First-principles data

triclinic C10H10Br4I2N2O2U (#2) by r²SCAN+rVV10 shifted to the HSE06 gap → long-wavelength index of refraction 1.86, ε_inf 3.46, real part of the complex refractive index at 589 nm 1.92, Δn(λ → ∞) 0.351, birefringence at a wavelength of 589 nm 0.402, Abbe number V_d 19